According to r2SCAN, a neutral missing Ca atom in Ca2Rh3Zn [R-3m] (pure-element reservoirs, 24-atom supercell) has a formation energy of 2.69 eV.

According to AM05, neutral H at an interstitial site in BiCu3S4 [I-42m] (pure-element reservoirs, 32-atom supercell) (remark: doubtful: it includes the strain energy of another functional's geometry) has a formation energy of 0.10 eV.